DFT results

Cmcm BaPd(010) on Pm-3m LaAlO3(110) was studied in r2SCAN+rVV10 (remark: this method failed a lab check: work of separation), where its work of separation equals 0.67 J/m^2.
Within r2SCAN+rVV10, a hexagonal Ru(0001)/tetragonal HgCdTe2(100) [zincblende (110)] junction is found to have a smallest cross-interface atomic separation of 2.65 Å and a dipole-induced potential shift at the interface of 0.98 eV.
a PtSSe/WSeTe van der Waals heterostructure was studied in r2SCAN+rVV10 with HSE06 band edges (remark: this method failed a lab check: barrier for holes), where its valence band offset of the bottom layer with respect to the top layer equals 1.239 eV.
a tetragonal AgGaTe2(101)/tetragonal AgInSe2(101) junction, lattice match 2 was studied in HSE06 (remark: not checked against measurements), where its valence band offset of the film with respect to the substrate equals 0.64 eV and its conduction band offset of the film with respect to the substrate equals 0.82 eV.
a cubic AlAs(100)/cubic BeTe(100) junction, lattice match 2 was studied in r2SCAN+rVV10 with dielectric-dependent hybrid r2SCAN band edges (remark: this method missed its lab check), where its conduction band offset of the film with respect to the substrate equals -1.10 eV.
Within r2SCAN, a La2Sn5/Si(111) stack is found to have an interfacial energy of 0.23 J/m^2.
Cr(110) on ZrSiO4(101) (zircon structure) was studied in r2SCAN+rVV10 (remark: this method failed a lab check: a work of adhesion's change between two substrates), where its work of separation equals 1.47 J/m^2, its work of adhesion (limited to the metal's work of cohesion) equals 1.47 J/m^2 and its equilibrium contact angle equals 122 degrees.
ZrO2(101) (tetragonal zirconia structure) covered by Au(111) was studied in r2SCAN+rVV10 with HSE06 band edges, where its electron barrier height equals 2.36 eV. In the lab, Au on ZrO2 shows a Schottky barrier for electrons of 3.5 eV (ALD film on (100) Si, internal photoemission).